DFT results

1. monoclinic Zn₃Hg₃Se₃STe₂ (Cm): HSE06 E_mix (ref. Hg₃Zn₃Se₄Te₂ and Hg₃Zn₃S₄Te₂, both Cm) -3.290 meV/atom